crystal  space group  system  measured  theory  remark  result
AlWZrC  P-6m2, hexagonal  -  -  WC+SOC  -  density of states within about 0.4 eV of the Fermi level 0.519 states/eV per atom
AlInCu2Se4  P-3m1, trigonal  -  -  GGA-PBE  -  shear modulus (Hill average) 12.87 GPa; Young's modulus (Hill average) 35.60 GPa; elastic constant C11 62.87 GPa; elastic constant C13 35.75 GPa; elastic constant C33 194.0 GPa
LiAgO  P4/mmm, tetragonal  pressurized to 2.5 GPa  -  PW91  doubtful  density of states within about 0.2 eV of the Fermi level 0.144 states/eV per atom
SrCeO3  P3m1  -1% biaxial strain in the (0001) plane  -  GGA-PBE  without LO-TO splitting  highest zone-center phonon frequency 499 cm⁻¹
TiSiC2  Cm  at 6 GPa  -  GGA-PBE  -  longest distance from Ti to its first shell of neighbours 2.059 Å; change in volume -3.086 %
LaFeSi  P4/nmm  at 15 GPa  -  GGA-PBEsol  -  computed band gap 0.0 eV
CuRbTe  P4/nmm, tetragonal  -  -  GGA-PBEsol  without LO-TO splitting  highest zone-center phonon frequency 131 cm⁻¹
AlLaO3  P3m1, trigonal  -  -  DFT-LDA  -  mean electron effective mass 0.39 electron masses
K2NaGdCl6  Fm-3m  -  -  PBE+U  -  largest spin moment on one atom 6.850 μB
NiFe5O8  R-3m, rhombohedral  -  -  GGA-PBEsol  not the ground state  formation energy -1.2 eV per atom
MoVC  P3m1, trigonal  (11-20) plane strained biaxially by +1%, remaining dimensions unchanged  unstrained MoVC (hexagonal): band gap 0 eV (a metal, no gap)  rev-vdW-DF2  -  computed band gap 0.0 eV
SnNbO4  P2/c, monoclinic  -  -  GGA-PBEsol  -  volume 12 Å³ per atom
BaSn5  P6/mmm  -  -  GGA-PBEsol  -  density of states within about 0.2 eV of the Fermi level 0.500 states/eV per atom
Ge3Si2  R3m, rhombohedral  -1.6% equibiaxial strain in (0001)  -  PET-OMAD-S (machine-learned potential)  -  energy relative to the unstrained cell 5.814 meV/atom; mean in-plane stress, positive in tension -2.772 GPa
CuO  P42/mmc, tetragonal  +2.4% uniaxial deformation along [001], cell otherwise fixed  -  CHGNet 0.3.0 (machine-learned potential)  -  energy relative to the unstrained cell 4.716 meV/atom; uniaxial stress, positive in tension 5.634 GPa
olivine-type CoPO4  -  -  -  PBE+U  -  net magnetic moment 0.0 μB per atom